At the PBEsol level, a random distribution of Cu on the W sublattice of cubic W [Im-3m] (concentration of 12.0 per 100 host sites) shows a d_min(Cu–Cu) of 2.57 angstrom, a smallest separation between any copper atom and its nearest tungsten neighbour of 2.61 angstrom and a d_min(W–W) of 2.63 angstrom.